Simulation summary

r²SCAN run on Au2In2SeS3 [C2] (remark: doubtful) finished: mh* (harmonic average over directions) = 1.068 m₀
GW (G0W0@PBEsol) run on GeSiN₂O [P2₁, no. 4], +0.75% equibiaxial strain in (100) finished: theoretical direct band gap = 5.626 eV
PBE+D3(BJ) run on Al₂SeS [P3m1, no. 156], ordered P3m1 structure with 33% unlike-atom pairs finished: formation energy per atom = -0.78 eV/atom
EAM (force field) run on Cu₂Pt₃Co [P3m1, no. 156], -1.5% equibiaxial strain in (112̄0) finished: volume per atom = 12.9 Å³ per atom